Within HSE06, La2Co4Ge3As in Amm2 (on the lattice of La2Co4Sb3As) (remark: doubtful: it relaxed to a cell whose proportions differ from the given one's by over 8%) is found to have a calculated band gap of 0.00 eV.
BeAg2PbSe4 in I-4 was studied in HSE06, where its calculated band gap equals 0.73 eV.
AlGa3Se4F4 in P3m1 (on the lattice of AlGa3S4F4) was studied in PBEsol+D3, where its calculated band gap equals 2.84 eV.
Zn2Be3Te5 in I-4m2 was studied in r2SCAN+rVV10, where its calculated band gap equals 2.24 eV.
monoclinic TaPtSe3Te in Cm, No. 8 (biaxial ε∥ = -3.6%, (100) plane) was studied in HSE06+D3(BJ), where its calculated band gap equals 0.00 eV.
Within rev-vdW-DF2, RhPt2Sn in P4/mmm (-1.2% uniaxial strain along [110]) is found to have a calculated band gap of 0.00 eV.
Within B3LYP, monoclinic AgInGa4Te2S2Se4 in P2, No. 3 is found to have a calculated band gap of 1.62 eV.
Within LDA, monoclinic NbTeS in P2/m, No. 10 is found to have a calculated band gap of 0.00 eV.
Experimentally, SnZr3 (A15, Pm-3n) has a band gap of 0 eV (a metal, no gap). Within HSE06, SnZr3 in I4/mmm is found to have a calculated band gap of 0.00 eV.
Within HSE06, rhombohedral ordered In0.2Ga0.4Al0.4Sb in R3m, No. 160 is found to have a calculated band gap of 0.77 eV.
triclinic NaAlSnTeSe3 in P1, No. 1 (external pressure of 4 GPa) was studied in HSE12, where its calculated band gap equals 2.88 eV.
Within WC, orthorhombic SrZnInAl2 in Imm2, No. 44 (in the unit cell of SrZnInGa2) is found to have a calculated band gap of 0.00 eV.
Measurements on unstrained InN (P63mc) find a band gap of 0.7 eV (approximate). Within TM, rock-salt InN in Fm-3m (+0.5% uniaxial strain along [111]) is found to have a calculated band gap of 0.00 eV.
cubic AgIn2AlF6 in Fm-3m, No. 225 was studied in HISS, where its calculated band gap equals 4.21 eV.
monoclinic Cd4Zn2Se3STe2 in C2, No. 5 was studied in M06-2X, where its calculated band gap equals 3.80 eV.
Experimentally, GaN (F-43m) has a band gap of 3.3 eV (zincblende, 0 K, direct). zinc-blende gallium mononitride in F-43m, No. 216 was studied in revPBE0, where its calculated band gap equals 3.75 eV.
Within HSEsol, PtIn2 in Fm-3m is found to have a calculated band gap of 0.00 eV.
tetragonal HfTiN2O in I4mm, No. 107 (biaxial ε∥ = -0.8%, (110) plane) was studied in BLYP+U, where its calculated band gap equals 1.39 eV.
tetragonal MgHfZn in I4mm, No. 107 was studied in PBEsol, where its calculated band gap equals 0.00 eV.
rhombohedral Mn2BiS in R-3m, No. 166 was studied in HSE06, where its calculated band gap equals 0.00 eV.
Within HSE06, tetragonal PbSr3S4 in P4/mmm, No. 123 (in the unit cell of BaSr3S4) is found to have a calculated band gap of 2.08 eV.
tetragonal Lu3Si2N3O4 in I-4m2, No. 119 was studied in HSE06, where its calculated band gap equals 3.10 eV.
Within HSE06, monoclinic ordered Sc0.5In0.25Al0.25N in C2/m, No. 12 (ε_[100] = -0.8%, uniaxial) is found to have a calculated band gap of 2.75 eV.
Within PBEsol, anosovite-type tritantalum pentanitride is found to have a calculated band gap of 1.14 eV.